Calculated properties

compound; system; method; remark; result
the gas-phase protolysis Ti(N(CH3)2)2Cl2 + N2H4 → Ti(N(CH3)2)(NH2NH)Cl2 + HN(CH3)2; -; PW6B95-D3(BJ)//ωB97X-D3(BJ); the same calculation in ωB97M-V missed its lab check on activation energies; activation enthalpy at 298 K (from separated reactants, singlet path) 19.7 kJ/mol
gas-phase reaction of MoBr₄ with (CH₃)₂NNH₂ to form Mo(CH₃N(CH₃)NH)Br₃ by proton transfer and HBr elimination; -; r²SCAN-D4//ωB97X-D3(BJ); "the same calculation in ωB97M-V missed its lab check on activation energies; the saddle lies below the separated products"; activation enthalpy at 298 K (from separated reactants, triplet path) -10.8 kJ/mol
gas-phase conversion of GeH(OH)₃ to Ge(OH)₄ via protonolysis by H₂O with release of H₂; -; PBE0-D3(BJ)//ωB97X-D3(BJ); the same calculation in ωB97M-V missed its lab check on activation energies; activation enthalpy at 298 K (from separated reactants, singlet path) 139.5 kJ/mol
the gas-phase ligand exchange InF3 + SiH2Cl2 → InHF2 + SiHCl2F; -; PBE0-D3(BJ)//ωB97X-D3(BJ); not checked against measurements; activation enthalpy at 298 K (from separated reactants, singlet path) -13.0 kJ/mol
the gas-phase abstraction Al(C2H5)3 + CF3 → Al(CH3CH)(C2H5)2 + CHF3; -; ωB97M-V//ωB97X-D3(BJ); this method missed its lab check on activation energies; activation enthalpy at 298 K (from separated reactants, doublet path) 12.3 kJ/mol
the gas-phase protolysis Cu(dmap)2 + N2H4 → Cu(NH2NH)(dmap) + Hdmap; Hdmap: 1-dimethylamino-2-propanol, dmap: 1-dimethylamino-2-propoxide; PBE0-D3(BJ)//ωB97X-D3(BJ); "the same calculation in ωB97M-V missed its lab check on activation energies; the saddle lies below the separated products"; activation enthalpy at 298 K (from separated reactants, doublet path) 21.0 kJ/mol
gas-phase conversion of Sn(CH₃)₂(NH₂)₂ to Sn(CH₃)(NH₂)₃ via protonolysis by NH₃ with release of CH₄; -; CCSD(T)//ωB97X-D3(BJ); "the same calculation in ωB97M-V missed its lab check on activation energies; its basis overbinds saddles with such heavy atoms, so the barrier is probably too low"; activation enthalpy at 298 K (from separated reactants, singlet path) 156.2 kJ/mol
gas-phase conversion of MoO₂Cl₂ to MoO₂BrCl via protonolysis by HBr with release of HCl; -; r²SCAN-D4//ωB97X-D3(BJ); the same calculation in ωB97M-V missed its lab check on activation energies; activation enthalpy at 298 K (from separated reactants, singlet path) 37.1 kJ/mol
abstraction Ga(C₂H₅)₃(g) + CF₃(g) → Ga(CH₃CH)(C₂H₅)₂(g) + CHF₃(g); -; PBE0-D3(BJ)//ωB97X-D3(BJ); the same calculation in ωB97M-V missed its lab check on activation energies; activation enthalpy at 298 K (from separated reactants, doublet path) 8.8 kJ/mol
gas-phase insertion reaction of SiHCl with SiCl(CH₃)₃ giving CH₃SiHClSiCl(CH₃)CH₃; -; PW6B95-D3(BJ)//ωB97X-D3(BJ); the same calculation in ωB97M-V missed its lab check on activation energies; activation enthalpy at 298 K (from separated reactants, singlet path) 50.6 kJ/mol
gas-phase oxidative addition of CH₄ at Rh(C₂H₄)₂(acac) to form RhH(C₂H₄)₂(acac)(CH₃); acac: acetylacetonate; PBE0-D3(BJ)//ωB97X-D3(BJ); the same calculation in ωB97M-V missed its lab check on activation energies; activation enthalpy at 298 K (from separated reactants, singlet path) 156.6 kJ/mol
gas-phase conversion of SiCl₂F₂ to SiClF₃ via protonolysis by HF with release of HCl; -; ωB97M-V//ωB97X-D3(BJ); this method missed its lab check on activation energies; activation enthalpy at 298 K (from separated reactants, singlet path) 101.3 kJ/mol
the gas-phase abstraction In(CH3)3 + F → In(CH2)(CH3)2 + HF; -; PBE0-D3(BJ)//ωB97X-D3(BJ); "the same calculation in ωB97M-V missed its lab check on activation energies; the saddle lies below the separated products"; activation enthalpy at 298 K (from separated reactants, doublet path) -167.6 kJ/mol
gas-phase conversion of Sn(CH₃)₄ to Sn(CH₃O)(CH₃)₃ via protonolysis by CH₃OH with release of CH₄; -; PW6B95-D3(BJ)//ωB97X-D3(BJ); the same calculation in ωB97M-V missed its lab check on activation energies; activation enthalpy at 298 K (from separated reactants, singlet path) 131.0 kJ/mol
gas-phase abstraction Al(CH3CH(CH3)O)(CH3)2 + NH2 → Al(CH3CH(CH3)O)(CH2)(CH3) + NH3; -; r²SCAN-D4//ωB97X-D3(BJ); "the same calculation in ωB97M-V missed its lab check on activation energies; the saddle lies below the separated products"; activation enthalpy at 298 K (from separated reactants, doublet path) -50.7 kJ/mol
gas-phase conversion of W(NH₂)Cl₄ to W(NH₂)₂Cl₃ via protonolysis by NH₃ with release of HCl; -; PW6B95-D3(BJ)//ωB97X-D3(BJ); "the same calculation in ωB97M-V missed its lab check on activation energies; strong spin-orbit coupling is left out"; activation enthalpy at 298 K (from separated reactants, doublet path) 26.9 kJ/mol
the gas-phase protolysis WOCl2I2 + HI → WOClI3 + HCl; -; PW6B95-D3(BJ)//ωB97X-D3(BJ); the same calculation in ωB97M-V missed its lab check on activation energies; activation enthalpy at 298 K (from separated reactants, singlet path) 37.8 kJ/mol
the gas-phase protolysis SiHI2N(CH3)2 + HI → SiI3N(CH3)2 + H2; -; ωB97M-V//ωB97X-D3(BJ); this method missed its lab check on activation energies; activation enthalpy at 298 K (from separated reactants, singlet path) 148.9 kJ/mol
homogeneous gas reaction in which AlF₃ and SiH(CH₃)₃ swap ligands to yield AlHF₂ and SiF(CH₃)₃; -; r²SCAN-D4//ωB97X-D3(BJ); "not checked against measurements; the saddle lies below the separated products"; activation enthalpy at 298 K (from separated reactants, singlet path) 0.2 kJ/mol
gas-phase abstraction Cu(P(CH3)3)(acac) + CH3 → Cu(P(CH2)(CH3)2)(acac) + CH4; acac: acetylacetonate; ωB97M-V//ωB97X-D3(BJ); this method missed its lab check on activation energies; activation enthalpy at 298 K (from separated reactants, doublet path) 45.2 kJ/mol
homogeneous gas reaction in which Sn(CH₃)₄ and BH₃ swap ligands to yield SnH(CH₃)₃ and BH₂CH₃; -; CCSD(T)//ωB97X-D3(BJ); "not checked against measurements; its basis overbinds saddles with such heavy atoms, so the barrier is probably too low"; activation enthalpy at 298 K (from separated reactants, singlet path) 20.5 kJ/mol
gas-phase abstraction WH2Cp2 + F → WHCp2 + HF; -; PBE0-D3(BJ)//ωB97X-D3(BJ); "the same calculation in ωB97M-V missed its lab check on activation energies; strong spin-orbit coupling is left out"; activation enthalpy at 298 K (from separated reactants, doublet path) -185.2 kJ/mol
gas-phase conversion of Si(CH₃)(OCH₃)₃ to Si(OCH₃)₄ via protonolysis by CH₃OH with release of CH₄; -; r²SCAN-D4//ωB97X-D3(BJ); the same calculation in ωB97M-V missed its lab check on activation energies; activation enthalpy at 298 K (from separated reactants, singlet path) 141.9 kJ/mol
gas-phase oxidative addition Ru(cymene) + HF → RuH(cymene)F; cymene: p-cymene; PBE0-D3(BJ)//ωB97X-D3(BJ) (ωB97X-V for some structures); the same calculation in ωB97M-V missed its lab check on activation energies; activation enthalpy at 298 K (from separated reactants, triplet path) 20.8 kJ/mol
gas-phase conversion of HfCl₃F to HfCl₂F₂ via protonolysis by HF with release of HCl; -; r²SCAN-D4//ωB97X-D3(BJ); the same calculation in ωB97M-V missed its lab check on activation energies; activation enthalpy at 298 K (from separated reactants, singlet path) -21.7 kJ/mol
gas-phase reaction Rh(C₂H₄)(acac) + CH₃OH → RhH(C₂H₄)(CH₃O)(acac); acac: acetylacetonate; ωB97M-V//ωB97X-D3(BJ); this method missed its lab check on activation energies; activation enthalpy at 298 K (from separated reactants, singlet path) 11.5 kJ/mol
homogeneous gas reaction in which WH₃F₃ and SiH₄ swap ligands to yield WH₄F₂ and SiH₃F; -; PBE0-D3(BJ)//ωB97X-D3(BJ); not checked against measurements; activation enthalpy at 298 K (from separated reactants, singlet path) 35.6 kJ/mol
the gas-phase protolysis NbCp(CO)4 + HCl → NbCl(CO)4 + CpH; -; PBE0-D3(BJ)//ωB97X-D3(BJ); "the same calculation in ωB97M-V missed its lab check on activation energies; a lower saddle may exist"; activation enthalpy at 298 K (from separated reactants, singlet path) 136.4 kJ/mol
abstraction BCl₃(g) + GeH₃(g) → BCl₂(g) + GeH₃Cl(g); -; ωB97M-V//ωB97X-D3(BJ); this method missed its lab check on activation energies; activation enthalpy at 298 K (from separated reactants, doublet path) 99.2 kJ/mol
the gas-phase oxidative addition Rh(C2H4)2(acac) + HBr → RhH(C2H4)2(acac)Br; acac: acetylacetonate; r²SCAN-D4//ωB97X-D3(BJ); "the same calculation in ωB97M-V missed its lab check on activation energies; part of the path wasn't followed, so the barrier may be higher"; activation enthalpy at 298 K (from separated reactants, singlet path) 4.9 kJ/mol
the gas-phase protolysis Ti(N(CH3)2)2Cl2 + HCOOH → Ti(N(CH3)2)2(HCOO)Cl + HCl; -; PBE0-D3(BJ)//ωB97X-D3(BJ); "the same calculation in ωB97M-V missed its lab check on activation energies; the saddle lies below the separated products; a lower saddle may exist"; activation enthalpy at 298 K (from separated reactants, singlet path) -1.4 kJ/mol
homogeneous gas reaction in which MoH(O)₂Br and SiH₄ swap ligands to yield MoH₂(O)₂ and SiH₃Br; -; PBE0-D3(BJ)//ωB97X-D3(BJ); "not checked against measurements; the saddle lies below the separated products"; activation enthalpy at 298 K (from separated reactants, singlet path) 70.2 kJ/mol